## Ag2CoAu9 in C2/m
r²SCAN results
magnetic moment: 0.17 μB/atom

## ST12 germanium, +3% equibiaxial strain in (100), other strain components zero
revPBE0 results
onset of strong absorption (10 per μm): 1.787 eV
reflectance at 589 nm: 51.95 %
refractive index at 589 nm: 6.062
extinction coefficient at 589 nm: 0.774
refractive index at 193 nm: 1.046
extinction coefficient at 193 nm: 2.906
expt.: unstrained Ge (Fd-3m): refractive index 4 (rounded)

## BeCdZnSe3 in Imm2, ε_[010] = -2.4%, uniaxial
mBEEF results
energy relative to the unstrained cell: 4.278 meV/atom
uniaxial stress, positive in tension: -2.496 GPa

## CoSi2 (cobalt disilicide) in P6/mmm
PBEsol results
computed band gap: 0.00 eV

## ordered MgS0.6Te0.4 in Immm
LDA results
remark: doubtful: the gap is so narrow that the bands may be crossed or inverted
computed band gap: 0.14 eV

## SrCaLa2Ag2S6 in Pm
MACE-MPA-0 (machine-learned potential) results
volume: 24.8 Å³/atom

## YHI2 in P63/mmc
r2SCAN+D3(BJ) results
volume: 26.6 Å³/atom

## KGdTe2 in R-3m
optB86b-vdW+U results
largest spin moment on one atom: 6.880 μB

## CrSBr (chromium thiobromide) in Pmmn, with the lattice vectors of CrSCl
rev-vdW-DF2 results
mean distance to the nearest neighbour: 2.389 Å
mean distance from the Br site to its 2 nearest neighbours: 2.466 Å

## NaCl-type scandium monobismuthide
PBEsol results
volume: 26.2 Å³/atom

## Cd3S2Te in Cm, Cm order
LDA results
remark: doubtful: it includes the strain energy of another functional's geometry
energy relative to the Imm2 order: -0.026 meV/atom

## MnSn2 (manganese distannide) in I4/mmm
PBEsol+SOC results
remark: not the ground state
magnetic moment: 1.11 μB/atom

## MgPb2Hg2Te5 in Imm2
TPSS results
hole mass (harmonic mean over directions): 0.601 m_e

## Zn2CdHg4STe6 in Cm
PBEsol results
computed band gap: 0.00 eV

## Lu2AlSi2 in Immm
HSE06 results
remark: doubtful: it includes the strain energy of another functional's geometry
formation energy: -0.74 eV/atom

## Y4Hf3 in I4/mmm, +3% equibiaxial strain in (001), other strain components zero
PBEsol results
remark: doubtful: the average over energy may be far from the value at the Fermi level itself, and can even change the other way
density of states within about 0.2 eV of the Fermi level: 1.704 states/eV per atom